[MACE-MPA-0 (machine-learned potential)] Ni3Pd2Co (C2, monoclinic), [001] axis strained uniaxially by -1%: strain-induced change in total energy = 0.676 meV atom⁻¹, σ (uniaxial, tension positive) = -1.679 GPa
[DFT (LDA)] CuNa2ClBr2 (P3m1, trigonal): average volume per atom = 20.7 Å³/atom
[DFT-PBEsol] Ba2CuWO6 (I4/m): formation energy = -2.35 eV/atom
[rVV10] AlB3N4 (C2/m, monoclinic), -1% (001) biaxial strain (remark: doubtful: the cell may not be fully relaxed): theoretical lowest direct band-gap energy E_dir = 2.631 eV